DFT results

Ti (P6/mmm), Zr substituting for Ti (14-fold site), 1 in 36
functional: PET-OMat-S (machine-learned potential)
substitution energy: 0.24 eV